Q: What does rev-vdW-DF2 give for an ordered monolayer of the phosphonic acid C7H9O3P (R-PO(OH)2 → RPO3H* + H*, R = benzyl, H* on a surface anion) on clean GaN(10-10) surface (surface density 2.43 molecules per nm², 2 in each cell) (remark: this kind of calculation missed its lab check; protons moved, so the layer isn't quite the equation's product)?
A: The monolayer thickness (top atom of the uncoated surface to top atom of the molecules, excluding H) is 4.9 Å.

Task: estimate the r2SCAN on r2SCAN+rVV10 geometries result for a surface O atom (bonded to 2 Al, and to Al of the adsorbate; 0.1 Å below the adsorbate-free surface's top heavy atom; one of 2 alike) beside the adsorbed product of the step O-H* + O-AlMe(OiPr)* → (O)2Al(OiPr)* + CH4 (earlier: AlMe2(OiPr) monomer binds at O-H and loses Me as CH4) on hydroxylated α-Al2O3(0001), with 15.3 bridging OH per nm² (coverage 0.73 per nm²) (remark: the product may have lower forms).
Answer: Bader effective charge of oxygen in the ground state -1.65 e, Bader charge on O in the core-hole state, including the charge of the hole -0.92 e and spread of initial-state O 1s binding-energy shifts over like sites (maximum minus minimum) 0.05 eV

Task: estimate the rev-vdW-DF2 result for the dissociation of adsorbed TaF5 into adsorbed TaF4 and F on the Ta-covered, Al-terminated Al3Ta(110) surface (17.9 Ta nm⁻²) (A = 1.4 nm²) (remark: this method missed its lab check on clean surfaces' barriers; an adsorbed state may be short-lived; it may split as it lands).
Answer: activation barrier relative to the adsorbed reactant 0.14 eV

Task: estimate the HSE06 on r2SCAN+rVV10 geometries result for a vacuum-separated Hf0.5Zr0.5O2 (010) slab containing 6 cation planes and constructed from the non-centrosymmetric orthorhombic structure (space group Pca2_1) (polar c axis, alternating Hf/Zr planes, 1 × (O → NH) per 27 Å² surface cell on each side) (remark: not checked against measurements; the bare film is only metastable; sensitive to the arrangement of H).
Answer: ionisation potential shift relative to the clean slab (measured from the bulk valence band maximum, averaged over the two faces) -0.86 eV

Q: What does r2SCAN+rVV10//rev-vdW-DF2 give for the surface reaction Si3H8* → SiH3SiH2SiH2* + H* over CoSi(100) (Co/Si termination) at an iPr-amd coverage of 1.3 per nm² (1.56 nm² cell, iPr-amd: N,N'-diisopropylacetamidinate) (remark: not checked against measurements; an adsorbate has partly split; an adsorbed state may be short-lived; it may split as it lands; the slab's lower magnetic state isn't used)?
A: The energy change of the surface reaction, each species adsorbed on its own is 0.10 eV.

Q: What does rev-vdW-DF2 give for Mg_5 on bare Ge(100)-p(2×2) featuring buckled surface dimers, no passivation (unreacted with the surface) (remark: the same calculation in r2SCAN+rVV10 missed its lab check; an atom lies within the surface; may include a change of the surface itself; a larger cell may hold a lower, longer shape; the flat form isn't level)?
A: The relative energy of the upright or heaped isomer with respect to the flat-lying isomer is 0.56 eV.

Q: What does HSE06 hybrid DFT give for H at an interstitial site complexed with N substituting for O in quartz (silica) (P3221) (spin-polarized, total moment 1 μB at charge state +1 and 0 μB at charge state 0)?
A: The mass-weighted atomic displacement between the relaxed +1 and 0 charge states is 1.89 amu^½ Å and the maximum ionic displacement between the +1 and 0 charge states is 0.17 Å.

Task: estimate the LAK on r2SCAN geometries result for an H atom (neighbours Ga at 1.69 Å (which has 3 O), Ga at 1.70 Å (3 O); nearest O at 2.70 and 2.78 Å) at an O vacancy holding two H (charge +2; as one H on metal and a hydroxyl; the missing O was bonded to 2 Ga and 1 Zn; nearest metals Ga at 1.8 Å, Ga at 1.9 Å, Zn at 2.6 Å, Zn at 3.2 Å and Ga at 3.4 Å) in amorphous indium gallium zinc oxide with an atomic ratio of In:Ga:Zn = 1:3:6 (remark: such values missed their lab check, which had only other elements; a learned potential made the glass).
Answer: C_Q (e²qQ/h) of ²H 0.078 MHz and EFG asymmetry parameter η 0.34

Task: estimate the PBEsol on rescaled r2SCAN geometries result for an unsupported (110) film with a thickness of 1.14 nm, made of cubic copper (Cu) (Fm-3m) (thickness: 9 atomic layers, adsorbate: Cl (ordered, top side only), coverage: 5.5 atoms/nm²).
Answer: density of states at the Fermi energy per conductor atom 0.338 states/(eV atom)

Task: estimate the harmonic transition-state theory on r2SCAN+rVV10//rev-vdW-DF2 result for the reaction Ru(dmbd)* → Ru(CH3C(CH)C(CH2)CH3)* + H* on Al/Ru-terminated RuAl(110) (dmbd: 2,3-dimethylbutadiene) (remark: the same calculation in rev-vdW-DF2 missed its lab check on barriers; the barrier may be too low, as DFT didn't follow the whole path; the slab's lower magnetic state isn't used).
Answer: log10 of the forward rate coefficient in s⁻¹ at 200 °C 6.8, log10 of the forward rate coefficient in s⁻¹ at 300 °C 7.8, log10 of the forward rate coefficient in s⁻¹ at 400 °C 8.5 and log10 of the reverse reaction rate per site in s⁻¹ at unit coverages and 300 °C 5.1

Task: estimate the HSE06 on r2SCAN geometries result for an In atom (bonded to 6 O; 2.31 Å from the defect) at an O vacancy (charge +2; the missing O was bonded to 4 In; nearest metals In at 2.0 Å, In at 2.3 Å, In at 2.5 Å, In at 2.6 Å and In at 3.1 Å) in amorphous indium gallium zinc oxide with an atomic ratio of In:Ga:Zn = 4:1:1 (remark: such values missed their lab check, which had only other elements; a learned potential made the glass; includes a lasting rearrangement of the glass).
Answer: C_Q (e²qQ/h) of ¹¹⁵In 194 MHz

Task: estimate the r2SCAN meta-GGA result for a W atom (bonded to 10 W at 2.57 to 3.20 Å and 2 Hf at 3.22 to 3.56 Å; 2.0 Å from the defect's centre; in the electrode's outer plane) at an O vacancy (1.9 Å into the monoclinic HfO2(010) from the electrode's outer plane) in a stack of sandwich of m-phase HfO2(010) between tungsten (110) slabs (oxygen content raised by 5.6 atoms per nm²) (remark: one small model of the interface).
Answer: Bader atomic charge QB(W) in the electronic ground state -0.23 e